DFT results

CuGeAsTe in I2$_{1}$2$_{1}$2$_{1}$; r2SCAN+rVV10; density: 5.87 g/cm³; energy above competing phases: 44 meV/atom; cohesive energy: 3.48 eV/atom
TaW$_{2}$ in I4/mmm; r2SCAN meta-GGA; density: 18.43 g/cm³; energy above competing phases: -8 meV/atom; cohesive energy: 8.08 eV/atom; states at Fermi level: 0.38 per eV per atom